| Formula | Case | Functional | Remark | ε(+5/+2) − E$_{VBM}$, a-ZrO$_2$ [eV] |
|---|---|---|---|---|
| missing O atom with N added, near the boundary of amorphous ZrO$_2$ on amorphous Al$_2$O$_3$ | depth in a-Al$_2$O$_3$ = 0.1 Å, relative to interface 1 | HISS | one site in one model; the passivant doesn't stay bonded at the defect; includes a wider rearrangement of the stack; an unsure charge correction; its depth differs with its charge; the same calculation in HSE06 missed its lab check | 1.50 |